DFT results

Within vdW-DF-cx, Sr5CaMg4 in P4/mmm is found to have a density of states within about 0.2 eV of the Fermi level of 0.946 states/eV per atom. lutetium disilicide in I4₁/amd was studied in LDA, where its density of states within about 0.2 eV of the Fermi level equals 0.354 states/eV per atom. Within AM05, NbNi7 in Fm-3m is found to have a density of states within about 0.2 eV of the Fermi level of 1.319 states/eV per atom, a spin polarisation near the Fermi level of -16.63 % and a largest spin moment on one atom of 0.234 μB. WAl₈ in I4/mmm was studied in PBEsol, where its density of states within about 0.2 eV of the Fermi level equals 0.491 states/eV per atom. HfTaSnS₆ in Cm was studied in rVV10, where its density of states within about 0.2 eV of the Fermi level equals 0.263 states/eV per atom. Within r²SCAN, Sc5FePd4 in P4/mmm is found to have a density of states within about 0.2 eV of the Fermi level of 0.478 states/eV per atom. La₄PSbAs₂ in Cmmm was studied in TM, where its density of states within about 0.2 eV of the Fermi level equals 0.105 states/eV per atom. Within LDA, Sr₂Au₃Ag₄ in Fmmm (lattice parameters set to Sr₂Pd₃Ag₄ values) is found to have a density of states within about 0.2 eV of the Fermi level of 0.309 states/eV per atom. Sc₂FeAlC in P4/mmm (6 GPa) was studied in HSE06, where its density of states within about 0.2 eV of the Fermi level equals 0.313 states/eV per atom. Within BLYP, B2 CoGa in Pm3̄m (ε_[001] = +3.6%, uniaxial) is found to have a density of states within about 0.2 eV of the Fermi level of 0.615 states/eV per atom, a mean Fermi velocity of 2.920 10⁵ m/s, an energy relative to the unstrained cell of 0.009 meV/atom and a uniaxial stress, positive in tension of 0.627 GPa. Within WC, SrZn₄Ge₃ in P4/mmm is found to have a density of states within about 0.2 eV of the Fermi level of 0.227 states/eV per atom. Within rVV10, Sn₃Sb in I4̄2d is found to have a density of states within about 0.2 eV of the Fermi level of 0.499 states/eV per atom. Within r²SCAN, Ti4Mo3 in R-3m is found to have a density of states within about 0.2 eV of the Fermi level of 1.487 states/eV per atom, a shear modulus (Hill average) of 38.08 GPa, a Young's modulus (Hill average) of 106.2 GPa, an elastic constant C11 of 227.5 GPa, an elastic constant C12 of 166.0 GPa and an elastic constant C13 of 138.6 GPa. In₄GaAs₃Sb₂ in Imm2 was studied in BEEF-vdW, where its density of states within about 0.2 eV of the Fermi level equals 0.554 states/eV per atom. ordered CoGa₀.₇₅Al₀.₂₅ in R3̄m (6 GPa) was studied in LDA, where its density of states within about 0.2 eV of the Fermi level equals 0.637 states/eV per atom. Within PBEsol, VAsSiO in Pmma (on the lattice of CrAsSiO) is found to have a density of states within about 0.2 eV of the Fermi level of 0.562 states/eV per atom, a spin polarisation near the Fermi level of 42.51 % and a largest spin moment on one atom of 1.216 μB. Within HSE06, Sb₂InSn in P4/mmm (remark: doubtful: the k-mesh, or the interpolation on it, may be too coarse) is found to have a density of states within about 0.2 eV of the Fermi level of 0.471 states/eV per atom and a mean Fermi velocity of 8.864 10⁵ m/s. V₂WGe₂ in P4/mbm was studied in LDA (VWN), where its density of states within about 0.2 eV of the Fermi level equals 0.902 states/eV per atom. Within PBEsol, WCo₂ in C2/m (12 GPa) is found to have a density of states within about 0.2 eV of the Fermi level of 1.052 states/eV per atom. Within r2SCAN-L, Ti₄MoRh₃ in P4/mmm is found to have a density of states within about 0.2 eV of the Fermi level of 0.865 states/eV per atom. CdCu₆In in P6̄m2 was studied in PBEsol (remark: doubtful), where its density of states within about 0.2 eV of the Fermi level equals 0.349 states/eV per atom. Within TM, ZrTiSe3Te in Cm is found to have a density of states within about 0.2 eV of the Fermi level of 0.211 states/eV per atom. ScNiGa in P6̄2m (ε_[11̄00] = +1.5%, uniaxial) was studied in vdW-DF2 (remark: doubtful), where its density of states within about 0.2 eV of the Fermi level equals 0.761 states/eV per atom. Within HSE06+D3(BJ), Nb₂ZrSeTe₅ in P3m1 (biaxially strained by -1.2% in the (0001) plane) is found to have a density of states within about 0.2 eV of the Fermi level of 0.434 states/eV per atom. Within r²SCAN, Ti₄SnSb in P6̄m2 is found to have a density of states within about 0.2 eV of the Fermi level of 1.085 states/eV per atom. Within PBEsol, Nb₅Ir₄Pd in P4/mmm (ε_[001] = +1%, uniaxial) is found to have a density of states within about 0.2 eV of the Fermi level of 0.829 states/eV per atom, an energy relative to the unstrained cell of 1.341 meV/atom and a uniaxial stress, positive in tension of 3.162 GPa. Within r2SCAN-L, AgCuSe6 in C2/m is found to have a density of states within about 0.2 eV of the Fermi level of 0.355 states/eV per atom. Within WC, MnOs6Ga in P-6m2 (on the lattice of MnNi6Ga) is found to have a density of states within about 0.2 eV of the Fermi level of 0.804 states/eV per atom. NiCu₆ in C2/m (uniaxial strain ∥ [010]: +1.5%, transverse dimensions constant) was studied in r2SCAN+rVV10, where its density of states within about 0.2 eV of the Fermi level equals 0.413 states/eV per atom, its energy relative to the unstrained cell equals 2.119 meV/atom and its uniaxial stress, positive in tension equals 3.928 GPa. Ti₆PtIn in Pm3̄ was studied in rev-vdW-DF2, where its density of states within about 0.2 eV of the Fermi level equals 1.211 states/eV per atom. Ba₂Au₆SiGe in P4mm (8 GPa) was studied in PBEsol (remark: doubtful: the k-mesh, or the interpolation on it, may be too coarse), where its density of states within about 0.2 eV of the Fermi level equals 0.387 states/eV per atom. HfFe₅ in F4̄3m (biaxially strained by -1% in the (001) plane) was studied in r²SCAN, where its density of states within about 0.2 eV of the Fermi level equals 0.368 states/eV per atom, its spin polarisation near the Fermi level equals -29.01 %, its largest spin moment on one atom equals 3.036 μB, its orbital moment of the most magnetic element equals 0.043 μB, its energy relative to the unstrained cell equals 2.545 meV/atom and its mean in-plane stress, positive in tension equals -3.140 GPa.